Task: estimate the r²SCAN result for Ag3Cd2BiO6 (No. 12) (-1% biaxial strain in the (010) plane).
Answer: d_max from Bi to its first coordination shell 2.121 Å and ε⊥ (normal to the (010) plane) 1.100 %

Task: estimate the r²SCAN result for BiNbO4 (Cmc21) (+0.75% uniaxial strain along [010]).
Answer: d_max from Bi to its first coordination shell 2.810 Å and strain averaged over the two transverse directions -0.076 %

Task: estimate the r2SCAN+D3(BJ) result for α-Bi2SeO5 (No. 39).
Answer: d_max from Bi to its first coordination shell 2.257 Å

Task: estimate the HSE result for NaBiHf2O6 (Imm2) (+2% uniaxial strain along [001]).
Answer: d_max from Bi to its first coordination shell 2.783 Å and strain averaged over the two transverse directions -0.443 %

Q: What does r²SCAN give for La3SbBiAs (No. 15) (at 1 GPa)?
A: The d_max from Bi to its first coordination shell is 3.332 Å and the volumetric strain is -1.689 %.